Within r2SCAN+rVV10, PtZnC4N4 [P4_2/mcm] is found to have a V/N of 18.9 Å³ per atom. Sn2BiSbS5 [R3m] was studied in rVV10, where its V/N equals 26.6 Å³ per atom. Within MACE-MPA-0 (machine-learned potential), Ti2VSi2 [P4/mbm] (-1% uniaxial strain parallel to [110]) is found to have a V/N of 14.6 Å³ per atom. Within GFN1-xTB (tight binding), Bi2Te2Se [Cm] is found to have a V/N of 28.9 Å³ per atom. Within BEEF-vdW, AlGa3N3P [Cm] is found to have a V/N of 13.7 Å³ per atom. Within r2SCAN+rVV10, BaIrNiCu [R3m] (-0.8% isotropic strain within the (0001) plane) is found to have a V/N of 20.4 Å³ per atom. Within r2SCAN meta-GGA, MgPb5ZnTe7 [R3m] is found to have a V/N of 41.3 Å³ per atom. Cd2HgS2Te [I-4m2] was studied in DFT (PBEsol), where its V/N equals 27.9 Å³ per atom. Within DFT (PBEsol), ordered Ti3Mo0.5W0.5Co2 [I4/mmm] is found to have a V/N of 13.6 Å³ per atom. Ba2Ca2P2O [I4/mmm] was studied in vdW-DF2, where its V/N equals 27.5 Å³ per atom. In3Al4P4Sb3 [R3m] was studied in PET-OMat-S (machine-learned potential), where its V/N equals 26.7 Å³ per atom. Within DFT (PBEsol), CsPbTlCl6 [P312] (+1% isotropic strain within the (11-20) plane) is found to have a V/N of 37.3 Å³ per atom. ordered Cs0.5K0.5LiTe [P-3m1] was studied in PET-OMAD-S (machine-learned potential), where its V/N equals 32.1 Å³ per atom. Within DFT (PBEsol), VAu [P4/nmm] is found to have a V/N of 15.0 Å³ per atom. Within DFT (PBEsol), Ti4S5O [C2] is found to have a V/N of 15.7 Å³ per atom. half-Heusler ScPtSb [F-43m] was studied in DFT (PBEsol), where its V/N equals 20.9 Å³ per atom. CaGaH5 [P2_1] (+2% isotropic strain within the (001) plane) was studied in r2SCAN meta-GGA, where its V/N equals 10.8 Å³ per atom. TiMnPb [P63/mmc] was studied in MACE-MPA-0 (machine-learned potential), where its V/N equals 18.4 Å³ per atom. BaPtSn3 [I4mm] was studied in r2SCAN+SOC, where its V/N equals 27.1 Å³ per atom. Zn4Al [C2/m] was studied in r2SCAN meta-GGA, where its V/N equals 14.9 Å³ per atom. In6GaAs3Sb4 [Cm] was studied in DFT (PBEsol), where its V/N equals 30.8 Å³ per atom. Within DFT (PBEsol), ordered Mg0.2Hg0.6Zn0.2Te [R3m] (external pressure of 4.5 GPa) is found to have a V/N of 30.2 Å³ per atom. Within HSE06 hybrid DFT, Sc3Pt2 [P-3m1] is found to have a V/N of 20.3 Å³ per atom. Ca2Sn4SeS5 [Cmmm] was studied in HSE06 hybrid DFT, where its V/N equals 24.7 Å³ per atom.